First-principles data

| Crystal | Space group | System | expt. | Method | Result |
|---|---|---|---|---|---|
| silyl bromide | Cmc21 | - | - | r2SCAN-L | orientationally averaged effective hole mass (harmonic average) 1.753 mₑ |
| Mn3Fe2Co2 | Fmmm | +0.8% uniaxial strain along [001] | - | PET-OMat-S (machine-learned potential) | atomic volume 11 Å³ per atom |
| Ni3Fe | Pmmm | - | - | DFT-LDA | ΔHf 0.0 eV/atom |
| calcium orthotellurate | R-3 | - | - | r2SCAN meta-GGA | ΘD (elastic) 535.3 K |
| Nb2Ru | P-3m1 | - | - | r2SCAN meta-GGA | density of electronic states g(E) within roughly 0.2 eV on either side of the Fermi level 0.425 states/eV per atom |
| BaAs2Cl8 | C2/m | - | - | r2SCAN+D3(BJ) | ΔHf -1.3 eV/atom |
| Co2CuIn2 | I4/mmm | - | - | DFT (PBEsol) | net magnetic moment μ 0.6 Bohr magnetons per atom |
| NaLiZnS2 | P3m1 | - | NaLiZnS2 (P-3m1): density = 2.885 g/cm³ (calculated from X-ray cell) | r2SCAN meta-GGA | density 2.911 g/cm³; mean distance to the closest neighbouring atom 2.440 Å; unit cell dimension a 3.944 Å; c-axis length 6.752 Å; average nearest-neighbor distance at the 4-coordinate Zn site 2.392 Å |